| Crystal | Space group | Case | Method | Remark | Mean electron mass [m_e] | experiment |
|---|---|---|---|---|---|---|
| LuI₃ | P6₃/m, no. 176 | +5.4% shear, axes [0001] and [112̄0] | rev-vdW-DF2 | doubtful: the differences between the cells may be largely numerical noise or rounding | 0.75 | - |
| Al₂Ge₂O₇ | P4₃2₁2, no. 96 | - | OFR2 | - | 0.33 | - |
| Cs₂Au₂HfSe₄ | C222, no. 21 | using the Cs₂Ag₂HfSe₄ cell parameters | r²SCAN | - | 0.27 | - |
| C₁₀H₁₀F₆IN₂P | C2/m, no. 12 | (100) biaxial strain, ε∥ = -1.5%, ε⊥ = 0 | r²SCAN+D3(BJ) | doubtful | 2.31 | - |
| RbTe | P6̄2m, no. 189 | - | HSE | - | 0.27 | - |
| LiNbIrTl | F4̄3m, no. 216 | - | vdW-DF-C09 | - | 0.34 | - |
| C₆H₅FN₂ | P1̄, no. 2 | - | r²SCAN+D3(BJ) | doubtful: the k-points may have missed a band edge, or a crossing of bands | 5.34 | - |
| HgSnSeTe | P63mc | - | HLE17 | - | 0.21 | - |
| CdTe | R-3m | - | PBEsol+D3 | - | 0.12 | CdTe (cubic, F-43m): electron mass = 0.096 m_e |
| Bi₂Te₃ | P3̄m1, no. 164 | - | PBEsol+D3(BJ) | - | 0.11 | Bi2Te3 (tetradymite, R-3m): electron mass = 0.58 m_e (density-of-states) |
| WO3 | P4/nmm | - | DFT-LDA | doubtful | 0.22 | WO3 (P21/c): electron mass = 0.9 m_e (298 K, approximate value) |
| Pb2ScBiO6 | Fm-3m | - | TM | - | 0.41 | - |